First-principles data

When Hf2AuAl3 (space group R-3m) (-1.2% biaxial strain in the (11-20) plane) is calculated with DFT-LDA, the ε⊥ (normal to the (11-20) plane) is 0.773 %.

When MnFe2Al (space group R-3m) (-1% biaxial strain in the (11-20) plane) is calculated with DFT-LDA, the ε⊥ (normal to the (11-20) plane) is 0.607 %.

We ran GGA-PBE on CoNiO2 (space group R-3m) (-1.2% biaxial strain in the (11-20) plane) and found that its ε⊥ (normal to the (11-20) plane) is 1.628 %.

When ordered Si0.5Sn0.5 (space group P3m1) (-2% biaxial strain in the (11-20) plane) is calculated with GGA-PBEsol, the ε⊥ (normal to the (11-20) plane) is 1.814 %.

When ordered ZnS0.75Se0.25 (space group P3m1) (+1% biaxial strain in the (11-20) plane) is calculated with GGA-PBEsol, the ε⊥ (normal to the (11-20) plane) is -0.815 %.

When Ti3CN2 (space group P-3m1) (+1% biaxial strain in the (11-20) plane) is calculated with GGA-PBE, the ε⊥ (normal to the (11-20) plane) is -0.555 %.

When GeSi2N4 (space group R3m) (+1.2% biaxial strain in the (11-20) plane) is calculated with DFT-LDA, the ε⊥ (normal to the (11-20) plane) is -0.415 %.

We ran GGA-PBEsol on LiNbO3-type LiTaO3 (-1.2% biaxial strain in the (11-20) plane) and found that its ε⊥ (normal to the (11-20) plane) is 0.696 %.

When MgCdHgSe3 (space group P3m1) (+0.8% biaxial strain in the (11-20) plane) is calculated with r²SCAN, the ε⊥ (normal to the (11-20) plane) is -0.772 %.

When InSn (space group P63/mmc) (-0.5% biaxial strain in the (11-20) plane) is calculated with GGA-PBEsol, the ε⊥ (normal to the (11-20) plane) is 0.770 %.

When hcp Mg (space group P63/mmc) (-0.8% biaxial strain in the (11-20) plane) is calculated with GGA-PBEsol, the ε⊥ (normal to the (11-20) plane) is 0.410 %.

When TaGeSi (space group P3212) (+1% biaxial strain in the (11-20) plane) is calculated with GGA-PBEsol, the ε⊥ (normal to the (11-20) plane) is -0.472 %.